At the LAK on r2SCAN geometries level, an O atom (bonded to 2 In and 1 Zn; 3.84 Å from the defect) at an O vacancy (charge 0; the missing O was bonded to 2 In and 1 Ga; nearest metals Ga at 1.6 Å, In at 1.7 Å, In at 2.2 Å, Zn at 2.7 Å and Ga at 2.7 Å) in amorphous mixed oxide of indium, gallium and zinc in the atomic proportions 1:3:2 (remark: such values missed their lab check; a learned potential made the glass) shows a quadrupole coupling C_Q of ¹⁷O of -2.16 MHz.
According to r2SCAN+rVV10, a free-standing (001) film of 4 cation layers cut from polar orthorhombic (Pca21) HfO2 (polar axis c, bare, faces named by its polarization as cut) (remark: not checked against measurements; the film left that phase as it relaxed, and what it became depends on the search) has a mean bond length of O bound to 2 cations (at the polarization's negative face) of 2.02 Å, a mean Bader charge of O bound to 2 cations (at the polarization's negative face) of -1.28 e, a mean bond length of O bound to 3 cations (at the polarization's negative face) of 2.08 Å and a mean Bader charge of O bound to 3 cations (at the polarization's negative face) of -1.32 e.
According to ωB97M-V//ωB97X-D3(BJ), gaseous In(vinyl)2 (name: divinylindium) has a root-mean-square radius of the extra electron's orbital in the relaxed anion of 2.1 Å.
According to r²SCAN, an O atom (bonded to 2 In and 1 Ga; 3.27 Å from the defect) at an O vacancy holding two H (charge +2; as one H on metal and a hydroxyl; the missing O was bonded to 3 In; nearest metals In at 2.1 Å, In at 2.5 Å, Zn at 2.8 Å, In at 2.9 Å and Zn at 3.4 Å) in amorphous mixed oxide of indium, gallium and zinc in the atomic proportions 4:2:3 (remark: such values missed their lab check; a learned potential made the glass) has a quadrupole coupling C_Q of ¹⁷O of 5.28 MHz and a field-gradient asymmetry η of 0.09.